Computed values

At the r²SCAN+rVV10 level, polar orthorhombic (Pca21) ZrO2 with Sc on 6.25% of the cation sites and F on 3.12% of the anion sites (stress-free, one quasi-random Zr30Sc2O62F2 cell, single domain, axis 1 the long one and 3 along the polarization as counted from fluorite) (remark: not checked against measurements) shows a 33 component of the piezoelectric stress tensor e of -1.51 C/m2, a 31 component of the piezoelectric stress tensor e of -1.61 C/m2, a 32 component of the piezoelectric stress tensor e of -1.81 C/m2, a 15 component of the piezoelectric stress tensor e of -0.27 C/m2 and a 24 component of the piezoelectric stress tensor e of 0.66 C/m2.